DFT results

r2SCAN+rVV10 predicts that a regular bond between Si and N near the interface of nitrided SiO₂/Si(001) (1.5 Å into the amorphous SiO2 from interface 1, total charge 0, reaction: Si-N + HCl → Si-Cl + H-N) (remark: one path at one site in one model; may include a change elsewhere in the stack; not checked against measurements) has a barrier for the forward reaction of 2.81 eV, a backward barrier of 2.28 eV and a reaction energy of 0.52 eV. DFT-r2SCAN predicts that C_O-H complex near the a-Al₂O₃/a-InGaZn₄O₇ interface (in the amorphous InGaZn₄O₇, 6.6 Å away from interface 1) (remark: one site in one model; includes a wider rearrangement of the stack; not checked against measurements) has an Eb(H) at constant q = +3 (vs. free H atom, Eb > 0 means bound) of 3.36 eV.